formula, space group, system, functional, theoretical band gap [eV], lab value
Au5Ag2, C2/c, "(001) surface, 11.2 Å film", HSE06, 0.0, -
(010) orthorhombic Pd3CuZn surface, #63, 8.3 Å slab, r2SCAN, 0.0, -
L12 PdCu3, #221, -, HISS, 0.0, "PdCu3 (Fm-3m): band gap 0 eV (a metal, no gap)"
Au2Ga5, C2/c, "(001) surface, 9.8 Å film", HSE06, 0.0, -